Simulation summary

a-InGaZnO4 at a low density of 5.53 g/cm³, Ga atom (bonded to 4 O; to 5 O without the defect; 2.42 Å from the defect) at an O vacancy (charge +2; the missing O was bonded to 3 Ga and 1 Zn; nearest metals Ga at 2.1 Å, Zn at 2.3 Å, Ga at 2.4 Å, Ga at 2.4 Å and Ga at 3.1 Å) | r²SCAN (remark: such values missed their lab check; a learned potential made the glass) | C_Q(⁷¹Ga): 13.0 MHz | quadrupole asymmetry parameter η: 0.85
glassy Ga2O3, Ga atom (bonded to 5 O; 3.80 Å from the defect) at interstitial H (charge +1; as a hydroxyl; nearest metals Ga at 2.4 Å, Ga at 2.5 Å, Ga at 3.0 Å, Ga at 3.3 Å and Ga at 3.4 Å) | LAK on r2SCAN geometries (remark: such values missed their lab check; a learned potential made the glass) | C_Q(⁷¹Ga): -7.6 MHz